Simulation summary

Formula; Symmetry; Case; Functional; Result
BaSr; -; (001) film, about 10 Å thick, with Ca for the outermost Sr; DFT (PBEsol); "mean NN distance 4.058 angstrom; geometric thickness (center to center of the outermost atoms) 7.386 angstrom; separation between a replacement atom and the closest atom in the rest of the thin film 3.988 angstrom"
monoclinic AgLa₂P₂O(110); C2/m; 12.1 Å slab; hybrid DFT (HSE06); "mean NN distance 2.369 angstrom; film thickness t from the outermost nuclear positions 11.05 angstrom; shortest interatomic contact 2.186 angstrom"
tetragonal CuPt₂Ti(110); P4/mmm; 9.1 Å slab; DFT (r2SCAN); "mean NN distance 2.604 angstrom; film thickness t from the outermost nuclear positions 7.103 angstrom; shortest interatomic contact 2.557 angstrom"
rhombohedral CuSr₂Si(112̄0); R3m; 6.2 Å slab; DFT (r2SCAN); "mean NN distance 2.700 angstrom; film thickness t from the outermost nuclear positions 4.365 angstrom; shortest interatomic contact 2.298 angstrom"
rhombohedral LuNa₃Cl₆(112̄0); R3̄; 14.0 Å slab; DFT (PBEsol); "mean NN distance 2.593 angstrom; film thickness t from the outermost nuclear positions 12.95 angstrom; shortest interatomic contact 2.455 angstrom"
1T-SnSSe; -; 2D sheet, layer count 2; r2SCAN+D3(BJ); "mean NN distance 2.627 angstrom; geometric thickness (center to center of the outermost atoms) 9.142 angstrom; average spacing between adjacent layers 6.103 angstrom"
trigonal TiLi₂N₂(112̄0); P3̄m1; 7.6 Å slab; hybrid DFT (HSE06); "mean NN distance 1.965 angstrom; film thickness t from the outermost nuclear positions 6.579 angstrom; shortest interatomic contact 1.902 angstrom"
monoclinic ZnAgNiLa₂(001); P2₁/m; 20.7 Å slab; DFT (r2SCAN); "mean NN distance 2.666 angstrom; film thickness t from the outermost nuclear positions 18.91 angstrom; shortest interatomic contact 2.400 angstrom"
triclinic RbICl(100); P1̄; 13.7 Å slab; DFT (r2SCAN); "mean NN distance 3.020 angstrom; film thickness t from the outermost nuclear positions 11.55 angstrom; shortest interatomic contact 2.767 angstrom"
Co4NiCu2; R-3m; (11-20) surface, 6.2 Å film; DFT (PBEsol); "mean NN distance 2.364 angstrom; film thickness t from the outermost nuclear positions 4.919 angstrom; shortest interatomic contact 2.323 angstrom"
trigonal GaInPSb(112̄0); P3m1; 6.3 Å slab; DFT (r2SCAN); "mean NN distance 2.494 angstrom; film thickness t from the outermost nuclear positions 5.141 angstrom; shortest interatomic contact 2.345 angstrom"
orthorhombic W₂TaTi(010); Imm2; 6.8 Å slab; DFT (r2SCAN); "mean NN distance 2.691 angstrom; film thickness t from the outermost nuclear positions 4.447 angstrom; shortest interatomic contact 2.638 angstrom"
rhombohedral AlLuMgO₄(112̄0); R3m; 5.0 Å slab; hybrid DFT (HSE06); "mean NN distance 1.897 angstrom; film thickness t from the outermost nuclear positions 3.537 angstrom; shortest interatomic contact 1.762 angstrom"
InGa5Se5S; Cm; sheet, 2 layers; HSE06+D3; "mean NN distance 2.439 angstrom; geometric thickness (center to center of the outermost atoms) 13.20 angstrom; average spacing between adjacent layers 8.235 angstrom"
monoclinic AuTlI₆(100); C2/m; 14.4 Å slab; DFT (r2SCAN); "mean NN distance 2.797 angstrom; film thickness t from the outermost nuclear positions 12.88 angstrom; shortest interatomic contact 2.579 angstrom"
AuGa; -; (10-10) film, about 10 Å thick, with Pb for the outermost Ga; DFT (PBEsol); "mean NN distance 2.631 angstrom; geometric thickness (center to center of the outermost atoms) 9.582 angstrom; separation between a replacement atom and the closest atom in the rest of the thin film 2.892 angstrom"